Calculated properties

Crystal; Space group; Theory; Formation energy [eV per atom]
CsNa₂O₄P; No. 121; DFT (PBEsol); -2.23